[PBEsol ΔSCF on r2SCAN+rVV10 geometries] bare (110) face of RuAl, surface Ru atom (bonded to 6 Al and 4 Ru, and to Ti of the adsorbate; 0.1 Å below the adsorbate-free surface's top heavy atom) beside intact adsorbed TiBr4, coverage 1.00 per nm² (remark: its lab check passed, but had no case like this; partly dissociated, with a bond stretched by over 18%; at best metastable, as a reacted form is lower): core-level Ru 3d5/2 binding-energy shift (relative to the substrate's own line) = 0.46 eV